Simulation summary

We ran r²SCAN on W<sub>4</sub>B<sub>3</sub>C<sub>3</sub> in C2/m, #12 (2 + 2 superlattice) and found that its formation enthalpy is 0.29 eV/atom.
When ZrTa<sub>2</sub>MoS<sub>8</sub> in Cm, #8 is calculated with r²SCAN+D3(BJ), the formation enthalpy is -1.25 eV/atom.
When a sheet of ZnSnO3 (two layers, parallel, O over Zn) is calculated with BEEF-vdW (remark: doubtful), the WF is 5.67 eV.
We ran N12-SX on Rb<sub>2</sub>CuAuC<sub>4</sub> in P4/mmm, #123 (3 + 3 superlattice) and found that its calculated E<sub>gap</sub> is 2.80 eV.